GGA-PBEsol predicts that ScIrCo4 (F-43m) (remark: without LO-TO splitting) has a highest phonon wavenumber at q = 0 (without LO–TO splitting) of 360 cm-1.
SevenNet-l3i5 (machine-learned potential) predicts that Al$_4$Cu (No. 166) has a min. optical phonon freq. at Γ (imag. as negative) of 74.86 cm-1.
DD-RSH-CAM gives CdS (No. 160) (+2.25% biaxial strain parallel to (0001), zero out-of-plane strain) a computed direct band gap of 2.511 eV. In experiments on unstrained CdS (wurtzite, P63mc), the band gap is 2.42 eV (at Γ).
HSE06 predicts that SnTi$_3$ (No. 221) (+1.6% biaxial strain parallel to (001), zero out-of-plane strain) has a computed E$_g$ of 0.00 eV.
PET-OMat-S (machine-learned potential) gives Mo$_7$Nb (No. 139) a B$_0$ of 238 GPa.
GGA-PBEsol predicts that CdSeTe$_3$Zn$_3$ (No. 38) ((010) biaxial strain, ε = +1%) (remark: doubtful) has a mean electronic dielectric constant ε$_∞$ of 8.880 and a n$_∞$ (orientational average) of 2.980.
HSE06 gives Be$_2$SSe$_4$Zn$_3$ (No. 160) (at p = 2 GPa) a computed direct band gap of 3.105 eV.
HISS gives Pd$_3$Si (No. 221) an elastic modulus C$_{44}$ of 85.94 GPa, a Poisson's ratio (Hill) of 0.339, a polycrystalline longitudinal elastic wave velocity v$_l$ of 5.340 km s⁻¹, a v$_t$ (polycrystal) of 2.636 km s⁻¹ and a θ$_D$^el of 365.4 K.
GGA-PBEsol gives AlMgS$_4$Sc (No. 74) a computed E$_g$ of 0.97 eV.
r2SCAN+D3(BJ) predicts that Li2BiSbTe4 (P2/m) has an atomic volume of 28.4 Å³ per atom.
BLYP gives Cd$_2$HgS$_4$Zn (No. 156) a harmonic mean of the directional hole effective masses of 0.236 mₑ.
r²SCAN gives Br$_6$Ca$_2$Sr (No. 189) (remark: doubtful) a harmonic mean of the directional hole effective masses of 0.926 mₑ.
GGA-PBEsol predicts that Mg2Cd3Se2Te3 (Imm2) (at 2 GPa) has a min. optical phonon freq. at Γ (imag. as negative) of 26.08 cm-1.
BEEF-vdW predicts that CoNi$_3$Si$_8$ (No. 221) has a DOS near E$_F$ (about ±0.4 eV) of 0.194 states/eV per atom.
HSE06 gives Cd5ZnSe3Te3 (P3m1) an effective mass of electrons of 0.11 mₑ.
r²SCAN predicts that orthorhombic LaO$_3$Y (No. 62) has a min. optical phonon freq. at Γ (imag. as negative) of 64.31 cm-1, a mean electronic dielectric constant ε$_∞$ of 4.247 and a n$_∞$ (orientational average) of 2.061.